First-principles data

compound, space group, functional, result
tetragonal Cu2 La2 Mg1, No. 127, r²SCAN, shear modulus G 16 GPa; Young's modulus 44 GPa
rhombohedral Ca1 Ni1 O3, No. 167, r²SCAN, net magnetic moment μ 0.0 μB/atom
tetradymite-type Bi₂Te₂Se, -, r²SCAN+D4, average volume per atom 33 Å³ per atom
tetragonal Cs1 Li1 Te1, No. 129, r²SCAN, average volume per atom 36 Å³ per atom
NiCuAl3, P21/m, r²SCAN, crystallographic density Dx 4.82 g cm⁻³; atomization energy per atom 4.32 eV per atom; DOS(EF) 0.193 per eV per atom
tetragonal As4 Ba1 Cd4 Ra1, No. 123, HSEsol, average volume per atom 26 Å³ per atom
tetragonal As4 K1 Zn2, No. 139, r²SCAN, average volume per atom 25 Å³ per atom
K2MgSn, P63/mmc, r²SCAN+rVV10, bulk modulus B 17 GPa
hexagonal Cl3 Cr1 K4 Se2, No. 194, r²SCAN+rVV10, crystallographic density Dx 2.96 g cm⁻³; E_compound − E_competing phases 53 meV per atom; atomization energy per atom 3.45 eV per atom
Ti3Ta2Ni2B11, Imm2, r²SCAN, bulk modulus B 263 GPa
CsMnCl4, R-3, PBE+U, maximum local moment m_max 3.85 Bohr magnetons; magnetic polarization J 0.23 T; E(lowest non-FM order) − E(FM) 34 meV per magnetic atom
cubic Ge1 Hf1 Ir1 Li1, No. 216, PBE, ΔHf -0.7 eV per atom